Simulation summary

rev-vdW-DF2 predicts that CH3N(CH3)CH2C(CH2)O adsorbed on the Cu(111) surface has a shortest adsorbate-to-substrate C–Cu bond distance of 2.23 angstrom, a shortest adsorbate-to-substrate O–Cu bond distance of 2.09 angstrom, a shortest adsorbate-to-substrate N–Cu bond distance of 2.23 angstrom, a longest C-C bond length in the adsorbate of 1.52 angstrom, a carbon–oxygen bond length in the adsorbate of 1.30 angstrom and a carbon–nitrogen bond length in the adsorbate of 1.48 angstrom.